Computed values

La2C2N4ClF (space group Pm) | DFT-PBEsol (remark: doubtful: the cell and its end members may not have kept one structure) | mixing energy relative to LaCN2F and LaCN2Cl in the P21/m structure: 38.41 meV atom⁻¹